Calculations on a Si vacancy (charge +2; 0.7 Å into the 4H-SiC from the interface; nearest its centre are C at 0.5 Å, O at 1.4 Å and C at 1.6 Å) in a stack of SiO$_2$ film on (11$\bar{2}$0)-oriented 4H-SiC with PBEsol on HSE06 geometries (remark: atoms' shifts narrowly missed their lab check; one small model of the interface; includes a wider rearrangement of the stack; atoms move off their sites) yield an initial-state C 1s binding-energy shift caused by the defect (one atom 3.1 Å from the defect's centre) of 0.89 eV, an initial-state Si 2p binding-energy shift caused by the defect (one atom 3.2 Å from the defect's centre) of 1.87 eV, an initial-state Si 2p binding-energy shift caused by the defect (one atom 3.3 Å from the defect's centre) of 0.96 eV and an initial-state C 1s binding-energy shift caused by the defect (one atom 3.6 Å from the defect's centre) of 1.23 eV.